Computed values

1. NiSn2Pb2 (space group Immm): GGA-PBEsol average volume per atom 25.2 Å³ per atom